DFT results

crystal; space group; system; functional; remark; nearest Cl–O separation [Å]; nearest Cl–Ru separation [Å]; Cl–vacancy distance (vacancy on the nearest ideal O site) [Å]
ruthenium oxide (RuO2); P42/mnm; Cl diffusing interstitially, highest transition state on the 3D diffusion pathway, Cl neighbors O ×6 and Ru ×3, host O moved off-lattice, with Cl dislodging one O and taking its place in the equilibrium geometry; r2SCAN; run without spin, though r2SCAN would give the crystal moments; 2.05; 2.24; 1.01